Formula; System; Functional; Remark; Result
the reaction SiH3F* → SiH3* + F* on Si-terminated hexagonal MoSi2(10-11); -; harmonic transition-state theory on optB88-vdW//rev-vdW-DF2; the same calculation in rev-vdW-DF2 missed its lab check on barriers; "log₁₀ of the forward rate constant kf (s⁻¹) at 200 °C 2.7; log₁₀ of the forward rate constant kf (s⁻¹) at 300 °C 4.2; log₁₀ of the forward rate constant kf (s⁻¹) at 400 °C 5.3; log10 of the reverse reaction rate per site in s⁻¹ at unit coverages and 300 °C 0.6; base-10 logarithm of the reactive sticking coefficient at 300 °C -8.1"
SiHN(CH3)2(ads) → SiN(CH3)2(ads) + H(ads) on the Mo(321) surface; -; harmonic transition-state theory on r2SCAN+rVV10//rev-vdW-DF2; the same calculation in rev-vdW-DF2 missed its lab check on barriers; "log₁₀ of the forward rate constant kf (s⁻¹) at 200 °C 12.8; log₁₀ of the forward rate constant kf (s⁻¹) at 300 °C 12.9; log₁₀ of the forward rate constant kf (s⁻¹) at 400 °C 13.0; log10 of the reverse reaction rate per site in s⁻¹ at unit coverages and 300 °C 7.1"
H abstraction from adsorbed cyclopentadiene by the Ru(10-11) surface to form Cp(ads) and H(ads); -; harmonic transition-state theory on r2SCAN+rVV10//rev-vdW-DF2; the same calculation in rev-vdW-DF2 missed its lab check on barriers; "log₁₀ of the forward rate constant kf (s⁻¹) at 200 °C 10.8; log₁₀ of the forward rate constant kf (s⁻¹) at 300 °C 11.3; log₁₀ of the forward rate constant kf (s⁻¹) at 400 °C 11.6; log10 of the reverse reaction rate per site in s⁻¹ at unit coverages and 300 °C 4.0; base-10 logarithm of the reactive sticking coefficient at 300 °C 0.0"
the reaction RhCp(CO)2* → Rh(cyclo[CCHCHCHCH])(CO)2* + H* on Rh(111) precovered with 5.1 O per nm²; 1.57 nm² cell; harmonic transition-state theory on rev-vdW-DF2; "this method missed its lab check on clean surfaces' barriers; may be too fast, as any rise to the separated fragments isn't counted"; "log₁₀ of the forward rate constant kf (s⁻¹) at 200 °C 1.5; log₁₀ of the forward rate constant kf (s⁻¹) at 300 °C 3.4; log₁₀ of the forward rate constant kf (s⁻¹) at 400 °C 4.8; common logarithm of the reaction probability per surface collision from the gas phase at 300 °C, layer blocking not included 0.0"
decomposition of chemisorbed or physisorbed CHCHCHC to surface-bound CCHCHC and H on Al/Ir-terminated IrAl(110); -; harmonic transition-state theory on RPBE//rev-vdW-DF2; -; "log₁₀ of the forward rate constant kf (s⁻¹) at 200 °C 9.4; log₁₀ of the forward rate constant kf (s⁻¹) at 300 °C 10.0; log₁₀ of the forward rate constant kf (s⁻¹) at 400 °C 10.4; log10 of the reverse reaction rate per site in s⁻¹ at unit coverages and 300 °C 7.0"
the reaction Ir(EtCp)(chd)* + H* → Ir(chd)* + EtCpH* on Ir(111); EtCpH: 1-ethylcyclopentadiene, chd: 1,3-cyclohexadiene; harmonic transition-state theory on optB88-vdW//rev-vdW-DF2; "the same calculation in rev-vdW-DF2 missed its lab check on barriers; the path may rise further; only an estimate, as no saddle converged"; "common logarithm of the rate constant of the forward reaction in s⁻¹ per site, at 200 °C and unit coverages -0.8; common logarithm of the rate constant of the forward reaction in s⁻¹ per site, at 300 °C and unit coverages 1.6; common logarithm of the rate constant of the forward reaction in s⁻¹ per site, at 400 °C and unit coverages 3.4; log10 of the reverse reaction rate per site in s⁻¹ at unit coverages and 300 °C -18.4"
surface reaction MoO(NH2)(ads) → MoO(ads) + NH2(ads) on Mo/N-terminated β-Mo2N(001); -; harmonic transition-state theory on r2SCAN+rVV10//rev-vdW-DF2; the same calculation in rev-vdW-DF2 missed its lab check on barriers; "log₁₀ of the forward rate constant kf (s⁻¹) at 200 °C -1.9; log₁₀ of the forward rate constant kf (s⁻¹) at 300 °C 0.7; log₁₀ of the forward rate constant kf (s⁻¹) at 400 °C 2.5; log10 of the reverse reaction rate per site in s⁻¹ at unit coverages and 300 °C 11.8"
decomposition of adsorbed TaNBr4 to adsorbed TaNBr3 and adsorbed Br on the nitrogen-terminated (10-11) face of ε-TaN; -; harmonic transition-state theory on rev-vdW-DF2; this method missed its lab check on barriers; "log₁₀ of the forward rate constant kf (s⁻¹) at 200 °C 10.5; log₁₀ of the forward rate constant kf (s⁻¹) at 300 °C 10.8; log₁₀ of the forward rate constant kf (s⁻¹) at 400 °C 11.0; log10 of the reverse reaction rate per site in s⁻¹ at unit coverages and 300 °C -1.0"
CH3OH* → CH3* + OH* on Si-terminated NiSi2(111); -; harmonic transition-state theory on r2SCAN+rVV10//rev-vdW-DF2; the same calculation in rev-vdW-DF2 missed its lab check on barriers; "log₁₀ of the forward rate constant kf (s⁻¹) at 200 °C 6.1; log₁₀ of the forward rate constant kf (s⁻¹) at 300 °C 7.5; log₁₀ of the forward rate constant kf (s⁻¹) at 400 °C 8.5; log10 of the reverse reaction rate per site in s⁻¹ at unit coverages and 300 °C -13.8; base-10 logarithm of the reactive sticking coefficient at 300 °C -3.8"
the reaction Ti(NH3)(Cp)* → Ti(Cp)* + NH3* on N/Ti-terminated TiN(100); -; harmonic transition-state theory on optB88-vdW//rev-vdW-DF2; "the same calculation in rev-vdW-DF2 missed its lab check on barriers; the saddle has no imaginary mode on a rigid slab"; "log₁₀ of the forward rate constant kf (s⁻¹) at 200 °C 7.8; log₁₀ of the forward rate constant kf (s⁻¹) at 300 °C 8.7; log₁₀ of the forward rate constant kf (s⁻¹) at 400 °C 9.3; log10 of the reverse reaction rate per site in s⁻¹ at unit coverages and 300 °C 9.8"
cyclo[CH(SiH)CHCHCHCH]* → Cp(ads) + SiH* on the Si-terminated (111) surface of CoSi2; -; harmonic transition-state theory on r2SCAN+rVV10//rev-vdW-DF2; "the same calculation in rev-vdW-DF2 missed its lab check on barriers; the barrier may be too low, as DFT didn't follow the whole path"; "log₁₀ of the forward rate constant kf (s⁻¹) at 200 °C 3.4; log₁₀ of the forward rate constant kf (s⁻¹) at 300 °C 4.9; log₁₀ of the forward rate constant kf (s⁻¹) at 400 °C 5.9; log10 of the reverse reaction rate per site in s⁻¹ at unit coverages and 300 °C 2.3"
C2H4_ads → CH2CH_ads + H_ads on silicon-terminated tetragonal WSi2(112); -; harmonic transition-state theory on RPBE//rev-vdW-DF2; -; "log₁₀ of the forward rate constant kf (s⁻¹) at 200 °C 0.2; log₁₀ of the forward rate constant kf (s⁻¹) at 300 °C 2.4; log₁₀ of the forward rate constant kf (s⁻¹) at 400 °C 4.0; log10 of the reverse reaction rate per site in s⁻¹ at unit coverages and 300 °C 3.2; base-10 logarithm of the reactive sticking coefficient at 300 °C -8.3"